Calculated properties

* Mg7Pd2Zn2 (space group C2/m): DFT-r2SCAN Vzz(Pd) -2.09 ×10²¹ V/m², Pd quadrupolar asymmetry parameter ηQ 0.24, Pd quadrupolar coupling magnitude 33.3 MHz, highest pure quadrupole resonance frequency of palladium 9.88 MHz, Vzz(Zn) -3.56 ×10²¹ V/m², Zn quadrupolar asymmetry parameter ηQ 0.96
* Mg14HfZr (space group Pm): DFT-r2SCAN Vzz(Hf) 7.22 ×10²¹ V/m², Hf quadrupolar asymmetry parameter ηQ 0.61, Hf quadrupolar coupling magnitude 588 MHz, highest pure quadrupole resonance frequency of hafnium 121 MHz, Vzz(Zr) 1.97 ×10²¹ V/m², Zr quadrupolar asymmetry parameter ηQ 0.99
* Y₈GeSe₃S₄ (space group #166): DFT-r2SCAN Vzz(Ge) -0.19 ×10²¹ V/m², Ge quadrupolar asymmetry parameter ηQ 0.00, Ge quadrupolar coupling magnitude 0.924 MHz, highest pure quadrupole resonance frequency of germanium 0.154 MHz, Vzz(Se) -2.24 ×10²¹ V/m², Se quadrupolar asymmetry parameter ηQ 0.67
* TaCo3B2 (space group P6/mmm): DFT-r2SCAN Vzz(Ta) -19.1 ×10²¹ V/m², Ta quadrupolar asymmetry parameter ηQ 0.00, Ta quadrupolar coupling magnitude 1464 MHz, highest pure quadrupole resonance frequency of tantalum 314 MHz, Vzz(Co) -0.26 ×10²¹ V/m², Co quadrupolar asymmetry parameter ηQ 0.77
* Y₂Fe₂CP₂ (space group #12): DFT-r2SCAN Vzz(P) 2.91 ×10²¹ V/m², P quadrupolar asymmetry parameter ηQ 0.30
* Zr₆RhGa (space group #148): DFT-r2SCAN Vzz(Ga) -0.96 ×10²¹ V/m², Ga quadrupolar asymmetry parameter ηQ 0.00, Ga quadrupolar coupling magnitude 3.96 MHz, highest pure quadrupole resonance frequency of gallium 1.98 MHz
* NaTl₅I₆ (space group #12): r2SCAN+rVV10 Vzz(Na) 0.181 ×10²¹ V/m², Na quadrupolar asymmetry parameter ηQ 0.07, Na quadrupolar coupling magnitude 0.456 MHz, highest pure quadrupole resonance frequency of sodium 0.228 MHz
* Y3Pt4In4 (space group Immm): DFT-r2SCAN Vzz(In) -9.59 ×10²¹ V/m², In quadrupolar asymmetry parameter ηQ 0.36, In quadrupolar coupling magnitude 179 MHz, highest pure quadrupole resonance frequency of indium 29.5 MHz